{"compound": "monoclinic HfO2", "space_group": "P2_1/c", "system": "Nb-vacancy pair (Nb_Hf–V_O), charge +2, spin 1/2, on the O site with 3 Hf at a mean 2.08 Å, about C1 symmetry, nucleus: Nb with 6 O at 1.92 to 2.24 Å, part of the defect and with the most spin", "method": "HSE06", "remark": "transition-metal guests' couplings missed their lab check; much of the isotropic part may be the PAW potential's error; the PAW potential put a test molecule's isotropic part far off; the orbital term is left out, and may be large", "isotropic HFCC of niobium-93 [MHz]": 151}
{"compound": "rutile SnO2", "system": "Ga-Nb pair (Ga_Sn–Nb_Sn), charge +1, spin 1/2, about Cs symmetry, nucleus: Nb with 6 O at 1.86 to 2.09 Å, part of the defect, 4.81 Å from the atom with the most spin", "method": "DD-PBE0 on HSE06 geometries", "remark": "transition-metal guests' couplings missed their lab check", "isotropic HFCC of niobium-93 [MHz]": -0.31, "axial part (A∥ − A_iso)/2 of the niobium-93 hyperfine tensor [MHz]": 0.15}